First-principles data

In4GaAlP2As4 (P1)
functional: rSCAN
remark: doubtful: it includes the strain energy of another functional's geometry
mixing enthalpy with respect to R3 Ga5AlP2As4 and R3 In5AlP2As4: 8.642 meV per atom